DFT results

Calculations on the monoclinic intermetallic Sc₅Zr₂Ta₃Os₁₀ (101) surface [C2/m, No. 12] with DFT-r2SCAN yield a work function of 3.83 eV.
With DFT-r2SCAN, we obtain for interstitial H in FeCo7Si16 [Fm-3m] a binding energy of an extra hydrogen atom to the host lattice of -0.51 eV, a ΔV_rel(H_i) of 2.0 Å3 and a change in the cell's net magnetic moment due to a single hydrogen interstitial of 0.00 μB.
With DFT-r2SCAN, we obtain for monoclinic intermetallic WAl₃ [C2/m, No. 12] an incompressibility of 152 GPa.
Calculations on the cubic intermetallic TiTaW₂ (110) surface [Fm3̄m, No. 225] with DFT-r2SCAN yield a surface energy γ of 2.81 J m-2.
Calculations on Al2CmN3 [Cmc21] with DFT-r2SCAN yield an incompressibility of 171 GPa.
Calculations on a (011)-oriented surface of orthorhombic KGa₃O₅ (potassium gallium oxide) [Pna2₁, No. 33] with DFT-r2SCAN yield a surface energy γ of 0.90 J m-2.
With r²SCAN+rVV10, we obtain for chalcopyrite CuBTe₂ a net magnetic moment μ of 0.00 μB/atom.
Calculations on Ir3PtP2 [I41md] with DFT-r2SCAN yield a mass per unit volume of 15.98 g/cm³, an energy above the lowest-energy combination of other phases of 20 meV per atom, a cohesive energy of 6.10 eV atom⁻¹ and a DOS at EF of 0.17 per eV per atom.
With r²SCAN+rVV10, we obtain for trigonal Ag₂PbTe₃ (silver lead telluride) [P3̄m1, No. 164] an incompressibility of 59 GPa.
Calculations on a (110)-oriented surface of cubic K₃NaSn₂Se (potassium sodium tin selenide) [Fd3̄m, No. 227] with r²SCAN+rVV10 yield an ionization potential of 2.69 eV.
With r²SCAN+rVV10, we obtain for Ba3In2As4 [C2/c] a formation enthalpy of -1.08 eV atom⁻¹.
Calculations on hexagonal GaSrSbO [P6₃mc, No. 186] with r²SCAN+rVV10 yield a shear modulus of 33 GPa and a modulus of elasticity of 83 GPa.